Calculations on MnRuI6 (C2/m) with DFT (LDA) yield a calculated band gap of 0.00 eV.
Calculations on Ta₂Mn₃Al intermetallic (Cmmm) (+1.2% biaxial strain in the (001) plane) with PBEsol+DMFT yield a calculated band gap of 0.00 eV.
Calculations on Al₃B₄P₅As₂ (Imm2) (-0.75% biaxial strain in the (010) plane) with rMS-RPBEl yield a calculated band gap of 0.00 eV.
Calculations on Y2CN2O2 (P63/mmc) with DD-r2SCANH yield a calculated band gap of 6.04 eV.
With DFT (LDA), we obtain for C₂N₄O₄S₃ (C2/c) (at 1.5 GPa) a calculated band gap of 1.53 eV.
With HSEsol, we obtain for K₃SeO₄F (P4̄3m) (on the lattice of K3TeO4F) a calculated band gap of 5.88 eV.
With GW (G₀W₀@r2SCAN), we obtain for the calcium lanthanum niobium oxide Ca₂LaNbO₆ (C2/m) (on the lattice of Sr2LaNbO6) a calculated band gap of 4.58 eV.
With DFT (LDA), we obtain for a freestanding sheet of ordered Hf₀.₇₅Ti₀.₂₅Se₂ a calculated band gap of 0.18 eV.
With DFT (PBEsol), we obtain for the lithium barium chromium oxide Li₂BaCrO₄ (I4̄2m) (on the lattice of Li2SrCrO4) a calculated band gap of 0.74 eV.
With DFT (r2SCAN), we obtain for Fe₂Mn₃Pd₄ intermetallic (C2/m) (remark: not the ground state) a calculated band gap of 0.00 eV.
Calculations on W₂VS₄Te₂ (P3m1) with rMGGAC yield a calculated band gap of 0.00 eV.
Calculations on PbSn2HgSe4 (Imma) (Imma order with 62% unlike pairs) with HSEsol yield a calculated band gap of 0.00 eV.